First-principles data

RhF3 [R-3c], interstitial H atom (H_i)
functional: r²SCAN with HSE06 band edges
(-/0) level relative to the valence band maximum: 2.65 eV
(-/0) level's depth below the conduction band minimum: 0.49 eV

ZnGa2TeSe3 [P1]
functional: r²SCAN+rVV10
per-axis rms displacement of Zn atoms from equilibrium at 0 K: 0.049 Å
per-axis rms displacement of Ga atoms from equilibrium at 0 K: 0.044 Å
per-axis rms displacement of Te atoms from equilibrium at 0 K: 0.039 Å
per-axis rms displacement of Se atoms from equilibrium at 0 K: 0.043 Å